infinite-layer BaCuO₂ / SevenNet-0 (machine-learned potential) / elastic modulus C44 44.96 GPa / Poisson's ratio νH in the Hill approximation 0.267 / polycrystalline longitudinal sound velocity 5.125 km/s / speed of sound (shear waves, polycrystal) 2.889 km/s / Debye temperature (elastic) 382.7 K